When Cs2LiGaH4F2 (C2/m) (-1% uniaxial strain along [001]) is calculated with DFT-PBEsol, the largest H–ligand distance in the first coordination shell is 1.722 Å and the average transverse strain is 0.087 %.
We ran DFT (r2SCAN) on MgGeO$_{2}$ (P4/nmm, No. 129) and found that its average electron effective mass is 0.46 m_0.